Simulation summary

r²SCAN predicts that Ag2CuSn in Pmm2, orthorhombic (+1% [001] uniaxial strain) has a near-Fermi-level density of states (DOS, window half-width ≈ 0.2 eV) of 0.263 states/eV per atom, a strain energy of 0.345 meV/atom and a uniaxial stress σ (positive in tension) of 0.592 GPa.
PBE predicts that TaWCo6 in P-6m2, hexagonal has a near-Fermi-level density of states (DOS, window half-width ≈ 0.2 eV) of 0.942 states/eV per atom.